Simulation summary

Q: What does HSE06 at r2SCAN's lattice give for an interstitial hydrogen atom neighboring hafnium on the aluminum site in θ-Al₂O₃ (space group C2/m, monoclinic) (charge state -1, Cs symmetry)?
A: The mean distance from H to 2 Al neighbours (for the defect's H, 100-site cell, one k-point) is 1.760 Å.